According to SCAN+rVV10, a neutral Au antisite on the Ag site (Au(Ag)) (site 3 of 3) in orthorhombic Au₄Ag₃Bi (space group Pmma, no. 51) (32-atom cell) (remark: doubtful) has a density of states N(E) averaged over approximately E_F ± 0.4 eV of 0.261 states/eV per atom. At the r²SCAN level, a neutral O-site vacancy (V(O)) (next to 2 Fe) in tetragonal barium iron tantalate (Ba₂FeTaO₆) (space group P4/mmm, no. 123) (30-atom cell) (remark: not the ground state) shows a density of states N(E) averaged over approximately E_F ± 0.4 eV of 0.165 states/eV per atom, a spin polarization near E_F of -79.54 %, a net spin magnetisation per cell of 13.12 Bohr magnetons and a max. atomic spin moment m_s of 3.835 Bohr magnetons. At the GGA-PBEsol level, CoPdNi3 (space group Cm) shows a density of states N(E) averaged over approximately E_F ± 0.4 eV of 1.353 states/eV per atom, a spin polarization near E_F of -61.59 % and a max. atomic spin moment m_s of 1.718 Bohr magnetons. At the optB86b-vdW level, triclinic Sc₇BiTe₂Se₂ (space group P1, no. 1) (middle pair) shows a density of states N(E) averaged over approximately E_F ± 0.4 eV of 0.916 states/eV per atom.